DFT results

At the DFT-r2SCAN level, MnPtPd2 (space group #123) (remark: doubtful) shows a Fermi velocity averaged over the Fermi surface of 3.913 10⁵ m/s.
According to r2SCAN+D3(BJ), TiSe2 (space group #166) ((0001) plane strained biaxially by +2.4%) has a Fermi velocity averaged over the Fermi surface of 2.838 10⁵ m/s, a strain energy E_s of 10.36 meV per atom and a mean in-plane stress σ_∥ (positive = tensile) of 3.075 GPa.
According to optB88-vdW, AgPd2Zn (space group #225) (remark: doubtful) has a Fermi velocity averaged over the Fermi surface of 8.585 10⁵ m/s.
At the MGGAC level, Sc2CoPb (space group P4/mmm) shows a Fermi velocity averaged over the Fermi surface of 5.085 10⁵ m/s and a spin polarisation near the Fermi level of 3.11 %.
At the DFT-r2SCAN level, Heusler TiFe2Ga ((001) plane strained biaxially by -0.75%) (remark: doubtful) shows a Fermi velocity averaged over the Fermi surface of 2.707 10⁵ m/s, a spin polarisation near the Fermi level of -38.03 %, a maximum site-projected spin moment of 2.507 Bohr magnetons, a strain energy E_s of -12.09 meV per atom and a mean in-plane stress σ_∥ (positive = tensile) of 0.528 GPa.
According to DFT-HSE06, CoCuAs (space group #216) has a Fermi velocity averaged over the Fermi surface of 6.848 10⁵ m/s.
According to SCAN, CoV (space group #221) has a Fermi velocity averaged over the Fermi surface of 3.193 10⁵ m/s, a spin polarisation near the Fermi level of 50.86 % and a maximum site-projected spin moment of 1.548 Bohr magnetons.
At the DFT-r2SCAN level, AgZnIn2 (space group #166) ((0001) in-plane biaxial strain of +2.4%, no out-of-plane cell relaxation) (remark: doubtful) shows a Fermi velocity averaged over the Fermi surface of 9.644 10⁵ m/s.